Relaxed structures from a DFT study of these cases:
- solid Lu(phen)(acac)3; molecular crystal, hypothetical packing copied from the Er analogue
- gaseous Lu(phen)(acac)3; hypothetical packing copied from the Er analogue

They can include metastable forms, forms that only their symmetry keeps from distorting, and reference structures, such as a clean host or a free molecule. Many lattices were held, and may come from another functional.

The crystal (LuC27H29N2O6), relaxed in rev-vdW-DF2 with the lattice free:
{"group": "P2_1/c", "cell": {"a": 9.334, "b": 20.717, "c": 15.875, "beta": 118.93}, "sites": [["C", "4e", 0.0179, 0.2265, 0.1426], ["C", "4e", 0.0534, 0.6471, 0.6923], ["C", "4e", 0.0854, 0.7364, 0.9387], ["C", "4e", 0.1217, 0.2171, 0.5246], ["C", "4e", 0.1218, 0.1103, 0.3446], ["C", "4e", 0.1684, 0.694, 0.682], ["C", "4e", 0.1774, 0.1831, 0.4669], ["C", "4e", 0.1778, 0.2163, 0.1626], ["C", "4e", 0.1813, 0.0698, 0.6546], ["C", "4e", 0.2069, 0.0051, 0.6199], ["C", "4e", 0.234, 0.2446, 0.103], ["C", "4e", 0.2584, 0.5833, 0.4339], ["C", "4e", 0.267, 0.0037, 0.5536], ["C", "4e", 0.275, 0.5527, 0.0073], ["C", "4e", 0.2826, 0.1146, 0.3595], ["C", "4e", 0.2898, 0.6705, 0.6612], ["C", "4e", 0.3021, 0.5478, 0.921], ["C", "4e", 0.304, 0.038, 0.1555], ["C", "4e", 0.3243, 0.5973, 0.3656], ["C", "4e", 0.3428, 0.1897, 0.488], ["C", "4e", 0.393, 0.155, 0.4305], ["C", "4e", 0.3986, 0.7105, 0.6477], ["C", "4e", 0.3991, 0.238, 0.1211], ["C", "4e", 0.4516, 0.2303, 0.5659], ["C", "4e", 0.4624, 0.0731, 0.1812], ["C", "4e", 0.4672, 0.1801, 0.8663], ["C", "4e", 0.4686, 0.5662, 0.38], ["H", "4e", 0.0305, 0.7068, 0.3122], ["H", "4e", 0.0311, 0.0787, 0.2896], ["H", "4e", 0.0574, 0.0879, 0.6044], ["H", "4e", 0.0579, 0.6543, 0.7623], ["H", "4e", 0.0731, 0.158, 0.8638], ["H", "4e", 0.0813, 0.5964, 0.6854], ["H", "4e", 0.151, 0.5511, 0.3973], ["H", "4e", 0.1822, 0.5402, 0.8561], ["H", "4e", 0.1911, 0.0644, 0.7262], ["H", "4e", 0.2086, 0.0733, 0.1459], ["H", "4e", 0.213, 0.7277, 0.9578], ["H", "4e", 0.2158, 0.6279, 0.4523], ["H", "4e", 0.2596, 0.0094, 0.0893], ["H", "4e", 0.2636, 0.1879, 0.2247], ["H", "4e", 0.27, 0.1061, 0.6575], ["H", "4e", 0.2927, 0.0497, 0.5301], ["H", "4e", 0.3036, 0.6183, 0.6586], ["H", "4e", 0.321, 0.087, 0.3155], ["H", "4e", 0.3231, 0.0058, 0.2155], ["H", "4e", 0.349, 0.2028, 0.8173], ["H", "4e", 0.3492, 0.5595, 0.5003], ["H", "4e", 0.3543, 0.5929, 0.9109], ["H", "4e", 0.381, 0.5069, 0.9262], ["H", "4e", 0.4209, 0.7346, 0.9183], ["H", "4e", 0.4581, 0.1277, 0.8537], ["H", "4e", 0.4675, 0.0358, 0.0564], ["H", "4e", 0.4819, 0.2077, 0.1811], ["H", "4e", 0.4825, 0.6599, 0.0581], ["H", "4e", 0.4896, 0.1891, 0.9403], ["Lu", "4e", 0.2219, 0.6516, 0.1507], ["N", "4e", 0.0364, 0.7091, 0.9965], ["N", "4e", 0.0693, 0.1441, 0.3957], ["O", "4e", 0.1477, 0.7464, 0.1933], ["O", "4e", 0.1657, 0.5449, 0.1501], ["O", "4e", 0.2413, 0.6364, 0.2968], ["O", "4e", 0.2525, 0.6098, 0.0303], ["O", "4e", 0.3918, 0.7275, 0.1455], ["O", "4e", 0.4767, 0.6075, 0.2423]]}

A free molecule (27 C, 29 H, 1 Lu, 2 N and 6 O atoms), relaxed in rev-vdW-DF2:
65
pbc="F F F"
H -4.341 -4.021 1.915
H -3.988 -2.683 3.969
H -3.848 -4.409 -0.531
H -2.876 -0.725 5.116
H -2.613 -3.682 -2.593
H -1.321 1.24 4.942
H -1.209 4.137 -2.411
H 2.908 0.476 -4.306
H 2.717 -1.333 3.697
H -1.057 -1.708 -2.445
H -0.179 1.694 2.742
H -0.677 1.553 -4.626
H -1.721 2.994 -4.393
H -2.363 1.341 -4.122
H 0.305 4.888 0.59
H -1.395 4.63 1.021
H -0.988 5.48 -0.505
H 2.413 -2.865 -3.372
H 2.556 -1.785 -4.801
H 0.952 -2.314 -4.207
H 2.375 3.611 -2.967
H 3.568 2.704 -3.956
H 3.9 3.09 -2.233
H 1.892 -4.007 1.628
H 0.416 -3.633 2.532
H 2.005 -3.549 3.361
H 4.059 1.695 2.705
H 3.637 0.771 4.184
H 2.617 2.14 3.624
O -0.777 0.86 -2.055
O -0.343 2.328 0.241
O 1.277 -1.058 -1.844
O 1.949 1.565 -1.316
O 1.011 -1.636 0.859
O 1.878 0.914 1.393
C -3.661 -3.165 1.91
C -3.466 -2.428 3.043
C -3.17 -3.552 -0.512
C -2.363 -0.49 4.18
C -2.491 -3.154 -1.647
C -1.507 0.59 4.087
C -0.953 3.223 -1.876
C 2.423 0.403 -3.332
C 2.245 -0.98 2.78
C -2.989 -2.834 0.69
C -2.583 -1.3 3.045
C -1.621 -2.05 -1.575
C -0.86 0.848 2.863
C -2.093 -1.733 0.66
C -1.888 -0.955 1.856
C -1.04 2 -2.568
C -0.649 3.319 -0.504
C 1.87 -0.833 -2.955
C 2.452 1.531 -2.486
C 1.568 -1.916 1.972
C 2.4 0.374 2.425
N -1.42 -1.364 -0.456
N -1.035 0.095 1.783
C -1.481 1.992 -4.014
C -0.692 4.67 0.174
C 1.967 -2.009 -3.902
C 3.122 2.801 -2.958
C 1.478 -3.359 2.417
C 3.231 1.283 3.302
Lu 0.47 0.287 -0.242

A free molecule (27 C, 29 H, 1 Lu, 2 N and 6 O atoms), relaxed in rev-vdW-DF2:
65
pbc="F F F"
H 0.124 4.673 4.099
H 2.497 4.59 3.396
H -2.244 3.836 3.841
H 4.282 3.61 1.898
H -3.839 2.295 2.662
H 4.869 2.003 0.059
H -1.333 0.718 -4.707
H -3.56 -3.542 -1.411
H 3.523 -2.085 2.453
H -2.942 0.733 0.902
H 3.054 0.547 -0.907
H -4.077 -0.063 -2.776
H -3.602 0.961 -4.171
H -3.882 1.686 -2.554
H 1.932 -0.357 -4.526
H 2.048 1.395 -4.285
H 0.878 0.741 -5.477
H -3.637 -2.848 2.017
H -4.693 -3.217 0.611
H -4.489 -1.535 1.191
H -2.534 -4.192 -3.422
H -0.74 -4.243 -3.337
H -1.539 -2.867 -4.114
H 1.497 0.101 4.183
H 2.5 -1.362 4.443
H 0.706 -1.465 4.415
H 3.585 -3.653 -0.632
H 4.684 -2.993 0.625
H 4.392 -2.106 -0.91
O -1.832 0.436 -1.431
O 0.818 0.319 -2.203
O -1.862 -1.516 0.609
O -0.557 -2.157 -1.737
O 0.508 -0.812 1.868
O 1.831 -1.668 -0.38
C 0.448 3.98 3.319
C 1.757 3.934 2.931
C -1.898 3.149 3.064
C 3.524 2.963 1.449
C -2.776 2.302 2.418
C 3.849 2.08 0.439
C -1.038 0.573 -3.667
C -2.722 -2.911 -1.115
C 2.683 -1.766 1.836
C -0.532 3.13 2.711
C 2.189 3.036 1.903
C -2.285 1.426 1.431
C 2.843 1.257 -0.104
C -0.134 2.215 1.7
C 1.246 2.169 1.29
C -2.043 0.589 -2.682
C 0.337 0.476 -3.375
C -2.774 -2.28 0.139
C -1.61 -2.833 -1.98
C 1.567 -1.186 2.471
C 2.735 -2.015 0.45
N -1.003 1.377 1.087
N 1.583 1.292 0.314
C -3.483 0.81 -3.09
C 1.344 0.575 -4.498
C -3.977 -2.498 1.03
C -1.625 -3.591 -3.287
C 1.587 -0.977 3.97
C 3.931 -2.735 -0.132
Lu -0.088 -0.504 -0.315
